{"formula": "(0001) surface of β-Si3N4 bearing 6.0 OH and 6.0 NH per square nanometer", "case": "band of the O-H stretch of hydrogen-bonded OH bonded to Si (3 modes per cell) at the reacting site before the step O-H* + HfCl4 → O-HfCl3* + HCl, simulation cell of 1.5 nm²", "xc": "PBEsol", "remark": "not checked against measurements", "IIR per cell (E ⊥ surface) [km/mol]": 57}
{"formula": "α-cristobalite SiO2(101) surface with 4.9 single silanol groups per nm²", "case": "band of the antisymmetric C-H stretch of CH3 bonded to O (4 modes per cell) at the reacting site after the step O-Hf(OMe)3* → O-HfH(OMe)2* + H2C=O (earlier: Hf(OMe)4 monomer binds at O-H and loses OMe as MeOH), simulation cell of 1.6 nm²", "xc": "PBEsol", "remark": "not checked against measurements; another conformer than in r2SCAN+rVV10; the product may have lower forms; rough, from few k-points", "IR band intensity per simulation cell (sum over both field directions parallel to the surface) [km/mol]": 120}
{"formula": "Si(100)-(2×1) with 0.5 ML NH2 and 0.5 ML H (one of each on every dimer, NH2 all on one side of the row)", "case": "band of the rock of CH2 bonded to C and N (mixed with the rock of CH3 bonded to C; one mode per cell) at the reacting site after the step N-H* + Hf(NEtMe)4 → N-Hf(NEtMe)3* + HNEtMe, simulation cell of 1.2 nm²", "xc": "PBEsol", "remark": "not checked against measurements; the product may have lower forms", "IIR per cell (E ⊥ surface) [km/mol]": 0.0}
{"formula": "bare Ru(0001) surface", "case": "band of the rock of CH2 bonded to C and three Ru (2 modes per cell) at the reacting site after the step ZnEt* → Zn* + Et* (earlier: ZnEt2 dissociates at its bond to Et), simulation cell of 1.0 nm²", "xc": "rev-vdW-DF2", "remark": "not checked against measurements; the product may have lower forms", "IIR per cell (E ⊥ surface) [km/mol]": 0.0}
{"formula": "hydroxylated monoclinic HfO2(-111), with 2.3 terminal OH and 2.3 bridging OH per nm²", "case": "band of the bend of OH bonded to two Hf (the higher in wavenumber of 2 such; 2 modes per cell) at the reacting site before the step O-H* + SiH3(NSi2H6) → O-SiH3* + disilazane, 1.3 nm² cell", "xc": "PBEsol", "remark": "not checked against measurements", "IIR per cell (E ⊥ surface) [km/mol]": 0.7}
{"formula": "(10-10) face of GaN whose topmost Ga atoms each carry one NH2 and whose topmost N atoms each carry one H", "case": "band of the rock of NH2 bonded to Ga (the lower in wavenumber of 2 such; one mode per cell) at the reacting site after the step N-H* + HfCl4 → N-HfCl3* + HCl, simulation cell of 1.0 nm²", "xc": "r2SCAN+rVV10", "remark": "not checked against measurements; the product may have lower forms", "IIR per cell (E ⊥ surface) [km/mol]": 3.0}
{"formula": "bare Mo(110) surface", "case": "band of the rock of CH3 bonded to C (mixed with the skeletal bend at CH bonded to two C and N; skeletal bend at N bonded to two C and two Mo; the 6th highest in wavenumber of 8 such; one mode per cell) at the reacting site after the step SiH3(NiPr2) → SiH3* + NiPr2*, simulation cell of 1.1 nm²", "xc": "PBEsol", "remark": "not checked against measurements; the product may have lower forms", "IIR per cell (E ⊥ surface) [km/mol]": 0.0}